Calculated properties

Task: estimate the GGA-PBEsol result for triclinic Mg3Hf4Zr2N3 (P-1).
Answer: compression modulus 108 GPa